DFT results

RPBE ΔSCF on r²SCAN+rVV10 geometries run on bare (110) face of RuAl, Cl atom (bonded to Al, and to Ru of the surface) of intact adsorbed AlMe2Cl, coverage 1.00 × 10¹⁴ cm⁻² (remark: its lab check passed, but had no case like this; at best metastable, as a reacted form is lower) finished: EB(Cl 2p3/2) (EF = 0, calibrated to one experimental line) = 198.77 eV